zinc blende Ge₀.₅Si₀.₅, substitutional iridium on the silicon site; DD-RSH-CAM; ZPL (e⁻ capture at q = +1): 0.59 eV